| Crystal | Case | Method | Remark | Silicon doping energy ΔE for film + SiO2 (α-cristobalite) → doped film + ZrO2 (monoclinic) [eV per Si] |
|---|---|---|---|---|
| a free-standing (-111) film of 6 cation layers cut from monoclinic (P21/c) ZrO2 | with 2 H2O taken up on each face, doped with 1 Si for Zr per 44 Å² cell, dopants in the middle layers | LDA on r²SCAN+rVV10 geometries | not checked against measurements | 1.932 |